Crystal; Space group; Case; Theory; Remark; Result
initially unpassivated silicon (111), 2×2 adatom model with rest atoms, after adsorbing 10.4 iodine atoms per nm²; -; removal of one surface atom as SiI4(g), in-plane supercell area: 1.53 nm2; RPBE//r2SCAN+rVV10; "not checked against measurements; a rebuilt layer, which a real surface needn't reach; an upper bound"; removal energy at the easiest site found, with any ligands taken from the surface -0.78 eV
amorphous phase of In-Ga-Zn-O with 3:2:1 cation stoichiometry; -; O atom (neighbours Ga at 1.88 Å (which has 5 O), In at 2.08 Å (5 O), In at 2.10 Å (6 O)), no defects, quench #8, broadening = 1 eV, energy calibrated to expt. ZnO peak; r2SCAN with a full core hole; "such values missed their lab check; a learned potential made the glass"; "photon energy at which the O K-edge absorption cross section first reaches 0.25 Mb 531.62 eV; normalized first moment of the O K-edge XAS spectrum over 528–548 eV 538.59 eV; O K-edge NEXAFS peak position (1st of 4) 533.3 eV; position of the 2nd of 4 oxygen K-edge absorption peaks 535.7 eV; photon energy at the 3rd of 4 O K-edge absorption maxima 538.0 eV; oxygen K-edge absorption peak energy (4th of 4 peaks) 540.3 eV"
amorphous phase of In-Ga-Zn-O with 2:1:2 cation stoichiometry; -; O atom (neighbours Ga at 1.97 Å (which has 5 O), In at 2.13 Å (7 O), In at 2.17 Å (5 O), Zn at 2.40 Å (5 O)), no defects, quench #5, broadening = 1 eV, energy calibrated to expt. ZnO peak; r2SCAN with half a core hole; "such values missed their lab check; a learned potential made the glass"; "photon energy at which the O K-edge absorption cross section first reaches 0.25 Mb 531.36 eV; normalized first moment of the O K-edge XAS spectrum over 528–548 eV 538.60 eV; O K-edge NEXAFS peak position (1st of 2) 532.9 eV; position of the 2nd of 2 oxygen K-edge absorption peaks 539.9 eV"
diamond (carbon); -; interstitial N, M_tot = 0 μ_B at q = +1, M_tot = 1 μ_B at q = 0; r2SCAN; such energies were too low in their lab check; "Eem for electron capture at q = +1 (vertical, if radiative) 3.96 eV; vertical excitation energy from the defect level to the CBM, initial charge state 0 4.23 eV; vertical photoluminescence energy for hole capture at charge 0 0.13 eV; vertical photoionisation energy for hole release from charge state +1 0.40 eV"
orthorhombic-phase Hf₀.₅Zr₀.₅O₂ with TiN(111) top and bottom electrodes and 5.6 O atoms added per nm²; -; "Ti atom (bonded to 3 N at 2.05 to 2.09 Å and 3 O at 2.13 to 2.18 Å; bonded to the added O; in the electrode's outer plane that the polarization points towards) at interstitial O (1.2 Å outside the electrode's outer plane that the polarization points towards) in a stack"; PBEsol ΔSCF on r2SCAN geometries; "atoms' shifts narrowly missed their lab check; one small model of the interface; the oxide has a head-to-head domain wall; includes a wider rearrangement of the stack; atoms move off their sites"; "Fermi-level-referenced Ti 2p3/2 binding energy (calibrated with one measured line) 455.38 eV; ΔBE of Ti 2p (reference: mean line inside the electrode, defect absent) -0.21 eV; ΔE_init(Ti 2p) relative to the mean binding energy inside the electrode of the defect-free cell -0.03 eV; Ti 2p BE shift due to core-hole screening, relative to the mean line inside the electrode with the defect absent -0.18 eV"
a-Al₂O₃ with 7.2 OH/nm²; -; reaction O-H* + ZnEt2 → O-ZnEt* + C2H6 (first ligand exchange), 1.11 nm² simulation cell; ωB97M-V//r2SCAN+rVV10; "not checked against measurements; one patch of a glass that a learned potential made"; "energy of adsorption before reaction, with negative values for bound states -1.13 eV; reaction energy from separated reactants to separated products -2.00 eV; reaction energy for the lowest-energy site found, between separated reactants and separated products -2.12 eV; reaction energy ΔE, separated reactants → adsorbed products (before desorption) -2.38 eV; E_des of the gaseous product 0.38 eV"
bilayer of GaSe-type Ga2SSe (S-Ga-Ga-Se from the bottom) on PtSe2 midway between AbC AccA and AbC BaaB stacking; -; bottom-up stacking notation, uppercase anions, strained into a commensurate 1×1 cell; HSE06-D3(BJ) on r2SCAN+rVV10 geometries; not checked against measurements; electrostatic potential jump from the vacuum below to the vacuum above 294.7 mV
C diffusion into the Al-terminated Al₃Ti(110) surface; -; C areal density 1.4 nm⁻², initial state: most stable surface site, final state: most stable subsurface site no deeper than 2.15 Å; r2SCAN+rVV10 on rescaled rev-vdW-DF2 geometries; not checked against measurements; overall classical barrier height (ZPE excluded) 0.57 eV
α-quartz SiO2(10-10) with 7.6 vicinal silanols per nm²; -; "etch step (*O)Si(OH)3 + H2O(g) → *OH + Si(OH)4(g) (H2O breaking the last Si-O back bond; once the site has reacted with 2 H2O), 1.31 nm² cell"; r2SCAN+rVV10; -; "slab HOMO energy vs. vacuum before the reaction step -8.03 eV; slab LUMO energy vs. vacuum before the reaction step -1.66 eV; position of the slab's highest occupied electronic level after the step and loss of any gaseous product (vacuum level set to zero) -8.35 eV; vacuum-referenced energy of the slab's lowest unoccupied state after reaction and desorption of any volatile product -2.05 eV"
amorphous In-Ga-Zn oxide (In:Ga:Zn = 2:3:1); -; "O atom (of a hydroxyl; neighbours Ga at 1.90 Å (which has 5 O), In at 2.22 Å (6 O), In at 2.54 Å (4 O); H at 0.977 Å; 0.98 Å from the defect) at interstitial H (charge -1; as a hydroxyl; nearest metals Ga at 2.3 Å, In at 2.7 Å, In at 2.8 Å, In at 3.1 Å and Ga at 3.2 Å)"; LAK on r2SCAN geometries; "such values missed their lab check; a learned potential made the glass; it may ionize in a larger cell; metals trap two of the electrons, and in HSE06 such forms are almost never as stable as charge +1"; "C_Q (e²qQ/h) of ¹⁷O -6.47 MHz; quadrupolar asymmetry 0.50"
beta-Ga2O3; C2/m; Tc on Ga's site, charge +1, spin 3/2, on the Ga site with 6 O at a mean 2.00 Å, about Cs symmetry, nucleus: Ga with 4 O at 1.82 to 1.86 Å, 3.38 Å from the atom with the most spin, mean of 2 alike, the higher in isotropic coupling's size of 2 such; PBEsol on HSE06 geometries; the isotropic part lacks core polarization; "A_iso(⁶⁹Ga) 23.4 MHz; Ga-69 dipolar hyperfine constant A_dip (A∥ = A_iso + 2A_dip) 1.44 MHz"
lone yttrium adatom on suspended monolayer 1H-MoTe₂ with a molybdenum monovacancy; -; at the top of the penetration barrier; r2SCAN+rVV10; -; "atom–sheet distance, measured from the sheet's mid-plane 2.38 Å; Bader effective charge of Y, positive for electron loss 1.71 e; Hirshfeld spin population of Y, N↑ − N↓ 0.00 μB; total spin magnetic moment 1 μB; nearest-neighbour Y–Te distance 2.76 Å; sheet deformation energy 1.86 eV"
H_i near the Al₂O₃/Al₀.₂₅Ga₀.₇₅N(0001) interface; -; 2.4 Å into the Al0.25Ga0.75N from interface 2, the N face, (000-1), of Al0.25Ga0.75N against Al2O3, bonded to 1 N at charge +1, bonded to 2 Al + 1 Ga at charge -1; HISS; "one site in one model; a metastable level in HSE06; the same calculation in HSE06 missed its lab check"; E(0/-1) − EV, with EV of Al₀.₂₅Ga₀.₇₅N 2.28 eV
rutile TiO2; P42/mnm; Zn on Ti's site, charge -1, spin 1/2, about Cs symmetry, nucleus: Ti with 6 O at 1.92 to 2.03 Å, 4.52 Å from the atom with the most spin, mean of 2 alike; PBEsol on HSE06 geometries; this charge is never the stable one; "A_iso(⁴⁷Ti) -0.02 MHz; ⁴⁷Ti anisotropic hyperfine coupling b (A∥ = a + 2b) -0.15 MHz; ⁴⁷Ti quadrupolar coupling constant -16.5 MHz; spin-up minus spin-down electron count in the atom's Voronoi cell -0.001 electrons"
gaseous B(OH); -; name: hydroxoboron; binary-encounter-Bethe (BEB) theory on G0W0 levels//ωB97X-D3(BJ); not checked against measurements; "electron-impact total ionization cross section (TICS) at 10 eV 0.0106 Å²; electron-impact total ionization cross section (TICS) at 12 eV 0.309 Å²; electron-impact total ionization cross section (TICS) at 15 eV 0.723 Å²; electron-impact total ionization cross section (TICS) at 20 eV 1.50 Å²; electron-impact total ionization cross section (TICS) at 30 eV 2.64 Å²; electron-impact total ionization cross section (TICS) at 50 eV 3.60 Å²"
gas-phase proton-transfer reaction Ti(CH₃)Cl₃ + CH₃OH → Ti(CH₃O)Cl₃ + CH₄; -; -; transition-state theory with Eckart tunneling on ωB97M-V//ωB97X-D3(BJ); this method missed its lab check on rates; "log10 of the high-pressure-limit rate constant (cm³ molecule⁻¹ s⁻¹) at 100 °C -20.2; log10 of the high-pressure-limit rate constant (cm³ molecule⁻¹ s⁻¹) at 200 °C -19.1; log10 of the high-pressure-limit rate constant (cm³ molecule⁻¹ s⁻¹) at 300 °C -18.3; log10 of the high-pressure-limit rate constant (cm³ molecule⁻¹ s⁻¹) at 400 °C -17.7"
sinoite (disilicon dinitride oxide); -; C substitutional on N next to a C substitutional on N, spin-1 center in the 0 charge state, symmetry close to C1; DD-PBE0 on HSE06 geometries; "such values missed their lab check; not corrected for spin contamination"; "axial ZFS DSS from the spin-spin interaction alone 2818 MHz; magnitude of the zero-field splitting parameter E (spin-spin contribution only) 632 MHz"
reaction Co(iPr-amd)2* → Co(CH3CH(CH2)NC(CH3)NCH(CH3)CH3)(iPr-amd)* + H* on Co/Si-terminated CoSi(100) precovered with 10.2 H per nm²; -; 1.56 nm² cell, iPr-amd: N,N'-diisopropylacetamidinate; harmonic transition-state theory on RPBE//rev-vdW-DF2; "close to its periodic image, so may depend on the cell's size; may be too fast, as any rise to the separated fragments isn't counted; may be bound too weakly, as this method favours another spin; the reactant is unbound in this method, so this means little"; "log10 of the forward rate constant in s⁻¹ at 200 °C 4.9; log10 of the forward rate constant in s⁻¹ at 300 °C 6.2; log10 of the forward rate constant in s⁻¹ at 400 °C 7.1"
hydroxylated monoclinic HfO2(-111), with 2.3 terminal OH and 2.3 bridging OH per nm²; -; "band of the rock of CH3 bonded to In (the higher in wavenumber of 2 such; 2 modes per cell) at the reacting site after the step O-H* + InMe3 → O-InMe2* + CH4, 1.3 nm² cell"; rev-vdW-DF2; "not checked against measurements; the product may have lower forms"; absolute IR intensity A per cell (E-field perpendicular to the surface) 33 km/mol
polar Pca2₁ HfO₂ with cation-site La and anion-site H fractions of 6.25% and 3.12% respectively; -; fully relaxed, single Hf₃₀La₂O₆₂H₂ SQS; HSE06; not checked against measurements; "a-axis length 5.273 Å; b-axis lattice constant 5.065 Å; c-axis lattice parameter 5.099 Å"
dissociation of adsorbed HCl into adsorbed Cl and H on Si-terminated NbSi₂(101̄2) precovered with 9.1 Cl per nm²; -; periodic surface cell of 1.53 square nanometres; r2SCAN+rVV10//rev-vdW-DF2; "not checked against measurements; the surface itself rearranges; the layer rearranges into a lower form than its reference; the layer rearranges into a higher form than its reference, and a lower one may exist; the layer has a lower arrangement that the search missed; the search may have missed a lower arrangement of the layer; may include a further rebuilding of the surface"; energy change of the surface reaction, each species adsorbed on its own -1.37 eV
the reaction Mo((CH3)3CN)2Cl2* → Mo((CH3)3CN)2Cl* + Cl* on Mo(110) precovered with 5.7 CH3 per nm²; -; 1.75 nm² cell; r2SCAN+rVV10//rev-vdW-DF2; "the same calculation in rev-vdW-DF2 missed its lab check on clean surfaces' barriers; the saddle has no imaginary mode on a rigid slab"; transition-state energy relative to the gas-phase reactant -2.69 eV
thermal ALD of Ir on Ir(100) from Ir(MeCp)(cod), then HCOOH; -; doses: 10 Pa for 2 s then 100 Pa for 10 s, with 5 s purges, cod: 1,5-cyclooctadiene; a mean-field microkinetic model on r2SCAN+rVV10//rev-vdW-DF2 (worse than guessing on published processes); "this model missed its lab check; the model has no sink for the precursor's carbon, so any that stays limits growth; no growth of Ir, with solid C favoured; that may be false, as this functional puts deposition too far uphill"; "net GPC (Ir, 100 °C) 0.00 atoms/nm²; net GPC (Ir, 200 °C) 0.00 atoms/nm²; net GPC (Ir, 300 °C) 0.00 atoms/nm²"
a shorted capacitor of polar (Pca21) Hf0.5Zr0.5O2 (111) between Pt(111) electrodes; -; 6 cation planes thick, ordered alloy, fcc Pt strained to fit the film, abrupt single-domain model, polarization counted from cubic fluorite, with Y in place of all the outermost cations and 1/2 O removed for each outermost cation at its top interface, polarized away from the top interface; r2SCAN+rVV10; not checked against measurements; "out-of-plane polarization Pz of the film's central structure, evaluated at zero field with cubic fluorite as the reference 21.7 μC/cm²; electric flux density at the center of the film 18.7 μC/cm²; strain normal to the interface at the film's mid-thickness, taking bulk with the same in-plane lattice as zero 0.1 %; mean out-of-plane polar cation–anion displacement δz in the bulk crystal 0.17 Å"